crystal; symmetry; case; method; remark; result
LaYAgCu; -; (110) film, about 8 Å thick, with Zn for the outermost Ag; DFT (PBEsol); -; density of states within about 0.2 eV of the Fermi level 1.036 states/eV per atom
Pt3Al; Pm-3m; (311) surface, 3.5 Å film; HSE06 hybrid DFT; doubtful; density of states within about 0.2 eV of the Fermi level 0.666 states/eV per atom
Au2Ag3; -; (100) thin film, about 10 Å thick; HSEsol; doubtful; density of states within about 0.2 eV of the Fermi level 0.221 states/eV per atom
(110)-oriented TiNbWAl surface; No. 99; 11.5 Å film; DFT-LDA; -; density of states within about 0.2 eV of the Fermi level 0.796 states/eV per atom
(110)-oriented Y5Zn surface; No. 123; 10.0 Å film; r2SCAN meta-GGA; -; density of states within about 0.2 eV of the Fermi level 1.564 states/eV per atom
(111)-oriented L12 DyAl3 surface; -; 4.9 Å film; DFT (PBEsol); -; "density of states within about 0.2 eV of the Fermi level 2.303 states/eV per atom; spin polarisation near the Fermi level -67.22 %; largest spin moment on one atom 4.646 μB"
UNiSb2; P4/nmm; -; r2SCAN meta-GGA; -; "density of states within about 0.2 eV of the Fermi level 0.741 states/eV per atom; spin polarisation near the Fermi level 43.61 %; largest spin moment on one atom 2.218 μB"
TaIr; I41/amd; (110) surface, 9.6 Å film; mBEEF; -; density of states within about 0.2 eV of the Fermi level 0.705 states/eV per atom
HfWO4; -; (100) thin film, about 10 Å thick ({110} on the underlying tetragonal axes), with Se for the outermost O; r2SCAN meta-GGA; -; density of states within about 0.2 eV of the Fermi level 0.520 states/eV per atom
(010)-oriented Sr3InAlSi2 surface; No. 44; 7.2 Å film; HSE06 hybrid DFT; doubtful; density of states within about 0.2 eV of the Fermi level 0.473 states/eV per atom
(010)-oriented Ca2Mg3Au2Ga surface; No. 8; 8.7 Å film; HSE06 hybrid DFT; doubtful; density of states within about 0.2 eV of the Fermi level 0.475 states/eV per atom
(001)-oriented Y3Cu4Si2 surface; No. 12; 7.7 Å film; HISS; -; density of states within about 0.2 eV of the Fermi level 0.356 states/eV per atom